Computed values

chlorinated monoclinic HfO2(-111) surface at a Cl coverage of 9.2 nm⁻², reaction Hf* + TMEDA(g) → Hf(TMEDA)* (TMEDA = tetramethylethylenediamine) at a top Hf atom (originally bonded to 4 O and 3 Cl), 1.31 nm² supercell / ωB97M-V//r²SCAN+rVV10 (remark: not checked against measurements; includes the strain of a crowded layer; may include a rearrangement of the surface) / ΔE_uptake of the ligand -1.92 eV
a-Al2O3 surface, F surface density 7.2 nm⁻², reaction Al(OCH3)2* + F* + Si(CH3)3(OCH3)(g) → Al(OCH3)3* + SiF(CH3)3(g) at a top Al atom (originally bonded to 2 O and 2 F), 1.11 nm² supercell / HSE06-D3(BJ)//r²SCAN+rVV10 (remark: not checked against measurements; a state may be metastable; one patch of a glass that a learned potential made; the surface is metastable, as it has a lower form) / ΔE_uptake of the ligand 0.36 eV